First-principles data

Formula, Symmetry, System, Functional, Remark, Result
wurtzite ZnO, P63mc, "Mg on Zn's site next to Si on Zn's site, charge +2, Cs symmetry, local vibrational mode: the 2nd highest of 9 found about its light atoms", r²SCAN, "its lab check passed, but had no case like this; further local modes may be missing", harmonic wavenumber ν̃ 833 cm^-1; harmonic LVM frequency ω with ³⁰Si instead of ²⁸Si as the defect Si atom 821 cm^-1
splitting of surface-bound SiHCl₃ into adsorbed SiCl₃ and one hydrogen adatom on the silicon-terminated (110) face of Mo₃Si precovered with 14.8 fluorine atoms per square nanometer, -, A = 1.35 nm², rev-vdW-DF2, "this method missed its lab check on clean surfaces' barriers; the layer has a lower arrangement that the search missed; the surface itself rearranges; counts from the reactant's rearranged layer; the top may be too high, as its layer is in a higher form than the reactant's; may include a further rebuilding of the surface; the barrier may be too low, as DFT didn't follow the whole path", saddle-point energy with respect to the gaseous reactant 1.12 eV
InP, -, "H-vacancy pair (Hᵢ–V_P), charge +2, C3v symmetry, atom: the defect's H, with 1 In as neighbours", r²SCAN, -, on-site force constant along the stiffest axis (all other atoms fixed) 6.75 eV/Å²; intermediate principal value of the onsite force-constant tensor Φ_ii (all other atoms clamped) 0.71 eV/Å²; lowest eigenvalue of the single-atom Hessian (all other atoms frozen) 0.67 eV/Å²; decrease in harmonic zero-point energy on replacing hydrogen with deuterium 40 meV
3C-SiC, "F4̄3m, No. 216", "Ga dopant on a C site, charge state -1", PBEsol (partly with r²SCAN force constants) + T-matrix, not checked against measurements; the defect's scattering is probably a little low; a charged defect's resonance can depend on the cell's size, "ν_res, lowest resonant scattering frequency of phonons, sharp or broad, from phase shifts 4.6 THz"
interstitial O in amorphous In-Ga-Zn oxide (In:Ga:Zn = 1:1:2), -, "at a site where it rests at charge 0 as a peroxide ion, with O bonded to Ga at 1.89 Å, Ga at 1.97 Å, and O bonded to Zn at 2.10 Å, In at 2.14 Å", HSE06 (relaxed in HSE06), "a learned potential made the glass; not checked against measurements, and a related check on crystals missed; the RPA puts such levels lower in energy; one site in one model; includes a lasting rearrangement of the glass", E_CBM - E(0/−2) 1.28 eV
GaN, -, "interstitial Fe atom, charge state +2, 4 unpaired electrons, free-carrier scattering neglected, directionally averaged", r²SCAN + T-matrix and Boltzmann transport, this method missed its lab check on dopants that give free carriers; the defect's scattering is probably a little low; leaves out scattering by the defect's spin or reorientation, "defect concentration giving Δκ_L/κ_L,0 = −10% at 300 K 3.4e+18 per cm³; defect concentration giving Δκ_L/κ_L,0 = −50% at 300 K 4.8e+19 per cm³"
α-cristobalite SiO2(101) with 4.9 single silanols per nm², -, "reaction O-SiH2(NHtBu)* + O3 → O-SiH(NHtBu)(OOOH)* (oxidant's insertion; following O-H* + SiH2(NHtBu)2 → O-SiH2(NHtBu)* + tBuNH2; the grafted Si is bonded to one O of the surface), 1.63 nm² cell", rev-vdW-DF2//r²SCAN+rVV10, not checked against measurements; one determinant describes ozone poorly, "surface reaction barrier from the adsorbed reactant, E_act 0.02 eV; E_TS − E(separated reactants) -0.23 eV; reverse barrier 3.15 eV; E_a,overall (largest energy increase from any state to a later one) 0.02 eV"
"hydroxylated α-Al2O3(1-102), with 4.1 terminal OH and 4.1 bridging OH per nm²", -, "surface Al atom (bonded to 5 O, and to Cl of the adsorbate; 1.6 Å below the adsorbate-free surface's top heavy atom) beside reacted SiH2Cl2 (split into ClH2Si (on O) and Cl (on Al)), coverage 0.82 per nm²", r²SCAN ΔSCF on r²SCAN+rVV10 geometries, "its lab check passed, but had no case like this; its calibration, in a metal, may not carry over; other products may be lower", binding energy E_b of the aluminum 2p3/2 level with respect to the vacuum level of the surface without adsorbates (calibrated to one measured line) 79.29 eV
monoclinic ZrO₂, -, "Ga-F pair (Ga_Zr–F_O), charge -1, spin 1/2, on the O site with 3 Zr at a mean 2.09 Å, about C1 symmetry, nucleus: O with 1 Ga at 1.92 Å and 2 Zr at 2.01 to 2.11 Å, 1.92 Å from the atom with the most spin", HSE06, this charge is never the stable one, N_p↑ − N_p↓ in the atom's PAW sphere 0.032 electrons
amorphous In-Ga-Zn-O (In:Ga:Zn = 1:4:1), -, "Ga atom (bonded to 4 O; 3.74 Å from the defect) at interstitial H (charge +1; as a hydroxyl; nearest metals Zn at 2.4 Å, Ga at 2.5 Å, Ga at 2.5 Å, In at 2.7 Å and In at 2.8 Å)", HSE06 on r²SCAN geometries, such values missed their lab check; a learned potential made the glass, C_Q (e²qQ/h) of ⁷¹Ga 16.9 MHz
monoclinic HfO₂, "P2₁/c, No. 14", "Ti-Si pair (Ti_Hf–Si_Hf), charge -1, spin 1/2, about C1 symmetry, nucleus: Si with 4 O at 1.65 to 1.73 Å and 1 Ti at 2.83 Å, part of the defect, 2.83 Å from the atom with the most spin", HSE06, the isotropic part lacks core polarization, ²⁹Si HFC A_xx (principal value of smallest magnitude) -5.80 MHz; ²⁹Si A-tensor principal component of second-largest magnitude -6.18 MHz; silicon-29 hyperfine interaction along the principal axis of strongest coupling -7.84 MHz
cubic Al, "Fm3̄m, No. 225", "atomic chlorine adsorbed on the (111) surface, unreconstructed, with the B step (close-packed, with a triangular microfacet), on the vicinal (332) surface with terraces 13.1 Å wide, one Cl per 8.5 Å of step, with Cl at the step, bonded to 1 Al of the terrace and 1 Al of the step's edge", PBEsol, not checked against measurements; on a coarse k-mesh; may be a saddle, energy above the most favorable binding site at the step 0.20 eV